## threefold-coordinated Ge with two Si and one Ge neighbours and an unpaired dangling bond, near SiO$_2$ on relaxed Si$_{0.75}$Ge$_{0.25}$(001), 0.9 Å into the Si0.75Ge0.25 from interface 1, total charge 0, reaction: Ge• + HF → Ge-F + H
LC-ωPBE results
remark: one path at one site in one model; the released atom ends up bonded, not free; the products have a lower arrangement; not checked against measurements
energy of the final state relative to the neutral dangling bond alone and HF in the gas: 0.53 eV

## a Si dangling bond (backed by two Ge and one O) near the interface of HfO2/SiO2 on Si0.75Ge0.25(001) strained to Si, 0.4 Å into the Si0.75Ge0.25 from interface 4, the lower (001) face of Si0.75Ge0.25 against SiO2, total charge 0, reaction: Si• + HF → Si-F + H
HISS results
remark: one path at one site in one model; the released atom ends up bonded, not free; an end point may not be fully relaxed; not checked against measurements
energy of the final state relative to the neutral dangling bond alone and HF in the gas: -1.91 eV